[r²SCAN] orthorhombic Al₃PtRu₂ [No. 65], Zn(Al) defect (14-fold site), 1 in 12: density of electronic states g(E) within roughly 0.4 eV on either side of the Fermi level = 0.413 states/eV per atom
[HSE] La3GaO [R-3m]: density of electronic states g(E) within roughly 0.4 eV on either side of the Fermi level = 0.507 states/eV per atom
[DFT-LDA] cubic Al₂Fe [No. 227]: density of electronic states g(E) within roughly 0.4 eV on either side of the Fermi level = 0.646 states/eV per atom
[HSE] orthorhombic CCr₄N₃Nb₄ [No. 38], neutral Cᵢ defect, 24-atom cell: density of electronic states g(E) within roughly 0.4 eV on either side of the Fermi level = 0.278 states/eV per atom
[HSE] MnPd2Ga [P4/mmm], neutral Ga-on-Pd antisite, 32-atom cell: density of electronic states g(E) within roughly 0.4 eV on either side of the Fermi level = 0.328 states/eV per atom, spin polarization ratio near the Fermi energy = -9.31 %, net spin magnetic moment per cell = 36.23 μB, maximum local spin moment = 4.386 μB
[optB88-vdW] WMo3S2Te6 [Pm]: density of electronic states g(E) within roughly 0.4 eV on either side of the Fermi level = 0.350 states/eV per atom
[HSE] trigonal Nb₃V₈Zr [No. 156], Fe(V) defect (site 2 of 4), 1 in 24: density of electronic states g(E) within roughly 0.4 eV on either side of the Fermi level = 0.744 states/eV per atom
[r²SCAN] Sn2SiGe2 [Cm]: density of electronic states g(E) within roughly 0.4 eV on either side of the Fermi level = 0.058 states/eV per atom
[mBEEF] tetragonal PtRh [No. 141]: density of electronic states g(E) within roughly 0.4 eV on either side of the Fermi level = 1.502 states/eV per atom
[r2SCAN+D3(BJ)] Hf2Zr2VS10 [C2/m], neutral Hf-on-Zr antisite, 30-atom cell (remark: doubtful: the cells may differ in a second way, such as a distortion that only some of them made, so their differences needn't come from the stated change): density of electronic states g(E) within roughly 0.4 eV on either side of the Fermi level = 0.154 states/eV per atom
[GGA-PBEsol] cubic AsNiS [No. 198], neutral V(S) defect, 24-atom cell: density of electronic states g(E) within roughly 0.4 eV on either side of the Fermi level = 0.476 states/eV per atom
[GGA-PBEsol] tetragonal MgO₄V₂ [No. 141], Cu(Mg) defect, 1 in 4 (remark: not the ground state): density of electronic states g(E) within roughly 0.4 eV on either side of the Fermi level = 0.671 states/eV per atom, spin polarization ratio near the Fermi energy = 72.81 %, net spin magnetic moment per cell = 14.11 μB, maximum local spin moment = 1.402 μB
[DFT-LDA] PdZrMoSe6 [Cm]: density of electronic states g(E) within roughly 0.4 eV on either side of the Fermi level = 0.311 states/eV per atom
[HSE12s] orthorhombic Hf₅Zn [No. 65], Mo(Hf) defect (site 1 of 3), 1 in 30: density of electronic states g(E) within roughly 0.4 eV on either side of the Fermi level = 0.785 states/eV per atom
[HSE12] full-Heusler HfNi2Sn [Fm-3m]: density of electronic states g(E) within roughly 0.4 eV on either side of the Fermi level = 0.271 states/eV per atom
[r2SCAN+D3(BJ)-ATM] trigonal Hf₂S₄Te₂Zr [No. 164]: density of electronic states g(E) within roughly 0.4 eV on either side of the Fermi level = 0.212 states/eV per atom
[GGA-PBEsol] monoclinic Ca₆Pd₅ [No. 12], Cu(Pd) defect (site 1 of 3), 1 in 15: density of electronic states g(E) within roughly 0.4 eV on either side of the Fermi level = 0.396 states/eV per atom
[r2SCAN+rVV10] hexagonal Ba₃NSn [No. 194], neutral V(N) defect, 30-atom cell: density of electronic states g(E) within roughly 0.4 eV on either side of the Fermi level = 0.710 states/eV per atom
[DFT-LDA] orthorhombic CCa₂GaNi₂ [No. 71], neutral Caᵢ defect, 24-atom cell: density of electronic states g(E) within roughly 0.4 eV on either side of the Fermi level = 0.470 states/eV per atom
[optB88-vdW] rhombohedral CGe₆ [No. 160], neutral Cᵢ defect, 42-atom cell: density of electronic states g(E) within roughly 0.4 eV on either side of the Fermi level = 0.087 states/eV per atom
[optB88-vdW] hexagonal RhSnZr [No. 190], Bi(Sn) defect, 1 in 12: density of electronic states g(E) within roughly 0.4 eV on either side of the Fermi level = 0.426 states/eV per atom
[HSE] monoclinic Au₂Pd₅Zn₂ [No. 12]: density of electronic states g(E) within roughly 0.4 eV on either side of the Fermi level = 0.300 states/eV per atom
[r2SCAN+SOC] hexagonal Sb₃Y₅ [No. 193]: density of electronic states g(E) within roughly 0.4 eV on either side of the Fermi level = 0.719 states/eV per atom
[r²SCAN] trigonal C₃Hf₂Zr [No. 164], neutral V(C) defect (site 3 of 4), 36-atom cell: density of electronic states g(E) within roughly 0.4 eV on either side of the Fermi level = 0.126 states/eV per atom